La3Sn4 [Cmcm] by r2SCAN => real relative permittivity (n² − k²) at 633 nm 3.5, imaginary part of the dielectric constant at a wavelength of 633 nm 21